Computed values

Within SOGGA, a (100) slab of orthorhombic TaTi₃ (No. 44) (8.4 Å thick film) (remark: doubtful: it includes the strain energy of another functional's geometry) is found to have a surface energy γ of 2.34 J m⁻². Within DFT (LDA), a two-dimensional (2D) nanosheet of monoclinic HfSbTe₄ (No. 12) (1 ML) is found to have a density of electronic states g(E) within roughly 0.2 eV on either side of the Fermi level of 0.438 states/eV per atom. Within DFT-PBEsol, a (111) slab of cubic OSc₆Sn₂ (No. 225) (10.2 Å thick film) is found to have a surface energy γ of 1.27 J m⁻². Within PET-OMAD-S (machine-learned potential), cubic AsCuZn (No. 216) is found to have a polycrystalline longitudinal sound velocity of 3.987 km/s, a speed of sound (shear waves, polycrystal) of 1.393 km/s and a ΘD (elastic) of 187.8 K. Within DFT-PBEsol, triclinic La₄OPdSSe (No. 2) is found to have a formation enthalpy of -1.83 eV per atom. famatinite-type In₀.₂₅Ga₀.₇₅P was studied in DFT-HSE06, where its computed maximum gap around the Fermi energy equals 2.263 eV and its computed energy gap between occupied and unoccupied states equals 2.263 eV. A (100) slab of orthorhombic ordered Mg₀.₂Zn₀.₈S₀.₈Se₀.₂ (No. 44) (3.9 Å thick film) was studied in DFT-HSE06, where its computed energy band gap equals 3.68 eV. A neutral vacant lanthanum site in tetragonal LaRu₂Sb₂ (No. 129) (30-site supercell, all Δμ = 0 relative to the elemental phases) was studied in r2SCAN+SOC (remark: doubtful: it includes the strain energy of another functional's geometry), where its E_form equals 4.57 eV. Within DFT (LDA), a (112̄0) slab of trigonal AgCo₂Ru (No. 156) (5.3 Å thick film) (remark: doubtful: it includes the strain energy of another functional's geometry) is found to have a surface energy γ of 2.68 J m⁻². A (110) slab of orthorhombic Mg₂Ni₂Sc₃ (No. 65) (10.8 Å thick film) was studied in vdW-DF-cx, where its density of electronic states g(E) within roughly 0.2 eV on either side of the Fermi level equals 1.113 states/eV per atom and its maximum atom-resolved spin moment equals 0.017 Bohr magnetons. Within DFT-HSE06, a neutral vacant magnesium site in tetragonal Cu₂MgS₄Sb (No. 121) (simulation box of 32 atoms) is found to have a density of electronic states g(E) within roughly 0.4 eV on either side of the Fermi level of 0.159 states/eV per atom. Within DFT-PBEsol, a barium substitutional on strontium (site 1 of 3) in hexagonal Au₃Sr₇ (No. 186) (Ba doping level: 3.57%) is found to have a density of electronic states g(E) within roughly 0.4 eV on either side of the Fermi level of 0.814 states/eV per atom. A sheet of Mg2Al2S2Se3 (P-3m1) (1 layer) was studied in r2SCAN+D3(BJ), where its EA equals 2.89 eV. Within r2SCAN+SOC, a scandium substitutional on lanthanum in hexagonal Bi₅La₃Ti (No. 193) (sublattice concentration 1/12) (remark: doubtful) is found to have a density of electronic states g(E) within roughly 0.4 eV on either side of the Fermi level of 0.367 states/eV per atom. Within AM05, a (112̄0) slab of rhombohedral CMgTi₂ (No. 166) (7.7 Å thick film) is found to have a work function of 2.76 eV. Within DFT-r2SCAN, a cesium substitutional on barium in rhombohedral Ba₂LaO₆Ta (No. 148) (Cs doping level: 7.14%) is found to have a computed maximum gap around the Fermi energy of 4.228 eV and a computed energy gap between occupied and unoccupied states of 0.000 eV.